Computed values

We ran r2SCAN+rVV10 on the (100) tetragonal Rh<sub>2</sub>MgCa<sub>2</sub> surface (space group #127) (slab thickness = 13.9 Å) and found that its DOS within ~0.2 eV of E<sub>F</sub> is 0.372 states/eV per atom.